Computed values

Be and Zr co-doped wurtzite GaN (4.17% and 4.17% of cation sites, respectively), stress-free, one quasi-random Ga44Be2Zr2N48 cell by r2SCAN+rVV10 (remark: not checked against measurements) => electromechanical coupling kt² 2.0 %
wurtzite-structure ZnO with 8.33% of its cation sites occupied by Be, (0001) film at +3% biaxial strain, one quasi-random Zn44Be4O48 cell by DFT (PBEsol) (remark: not checked against measurements) => electromechanical coupling kt² 14.1 %
Sr and Si co-doped wurtzite GaN (25% and 25% of cation sites, respectively), stress-free, one quasi-random Ga24Sr12Si12N48 cell by DFT (PBEsol) (remark: not checked against measurements; functionals disagree widely) => electromechanical coupling kt² 1.0 %
wurtzite Al0.67Sc0.33N carrying Hf on the cation sublattice at 8.33% site occupancy and C on the anion sublattice at 8.33% site occupancy, stress-free, one quasi-random Al28Sc16Hf4C4N44 cell by DFT (PBEsol) (remark: the same calculation in r2SCAN+rVV10 missed its lab check) => electromechanical coupling kt² 30.9 %
wurtzite ZnS with Mg on 25% of the cation sites, stress-free, one quasi-random Zn36Mg12S48 cell by DFT (r2SCAN) (remark: not checked against measurements) => electromechanical coupling kt² 0.9 %
wurtzite ZnO with Cd on 8.33% of the cation sites, (0001) film at +3% biaxial strain, one quasi-random Zn44Cd4O48 cell by DFT-LDA (remark: not checked against measurements) => electromechanical coupling kt² 17.2 %
Sr and Hf co-doped wurtzite GaN (8.33% and 8.33% of cation sites, respectively), stress-free, one quasi-random Ga40Sr4Hf4N48 cell by hybrid DFT (HSE06) (remark: not checked against measurements) => electromechanical coupling kt² 2.5 %
Mg and W co-doped wurtzite GaN (12.5% and 4.17% of cation sites, respectively), stress-free, one quasi-random Ga40Mg6W2N48 cell by DFT (PBEsol) (remark: not checked against measurements) => electromechanical coupling kt² 2.5 %